1. CsSr2Cl5 (space group I-4m2): r²SCAN+rVV10 volume 36.4 Å³/atom
2. CaCdZn (space group P-6m2): DFT-PBEsol density 5.29 g/cm³, states at Fermi level 0.63 per eV per atom
3. BaCoSi₂O₆ (space group Fdd2): r²SCAN+U density 3.62 g/cm³, energy above competing phases 150 meV/atom
4. CaPo (calcium polonide) (space group F-43m): DFT (r2SCAN) density 4.34 g/cm³, energy above competing phases 271 meV/atom, cohesive energy 3.50 eV/atom [expt.: CaPo (halite type, Fm-3m): density 6.04 g/cm³]
5. Ba2ZnBr4F2 (space group P-4m2): DFT (r2SCAN) volume 27.1 Å³/atom
6. Ca₂Mn₂AsBr₅ (space group P-3m1): r²SCAN+U+rVV10 largest atomic moment 4.25 μB, magnetisation 0.00 T, lead of parallel spins over the best other order -227 meV per magnetic atom
7. CaCuSi (space group P-6m2): DFT (r2SCAN) magnetic moment 0.00 μB/atom
8. CoPdP (space group P4/nmm), (001) face, no spin: DFT (r2SCAN) work function 4.03 eV
9. CuPN₂ (space group P-4m2): DFT (r2SCAN) density 5.32 g/cm³, energy above competing phases 167 meV/atom
10. Rh₃Al₄ (space group P4/mmm): DFT-PBE magnetic moment 0.00 μB/atom
11. LiAg₂VO₄ (space group I-4), ion: Ag, by: vacancy: the learned potential PET-MAD (on structures that it relaxed and DFT didn't) migration barrier for Ag by vacancies, by a learned potential 0.27 eV, migration barrier for Ag by vacancies in all three directions, by a learned potential 0.27 eV
12. Cu₂AlBS₄ (space group I-4): DD-r²SCANH with spin-orbit coupling excess of the least direct gap over the band gap by DD-r2SCANH 0.00 eV